{"formula": "GaAl4As3Sb2", "sg": "R3m", "xc": "DFT-r2SCAN", "average volume per atom [Å3/atom]": 25.3}
{"formula": "Cu₄Sn", "sg": "No. 87", "case": "-1.6% (001) biaxial strain", "xc": "PET-MAD-S 1.6 (machine-learned potential)", "strain energy Es [meV atom⁻¹]": 2.255, "mean in-plane normal stress in the tension-positive convention [GPa]": -2.029}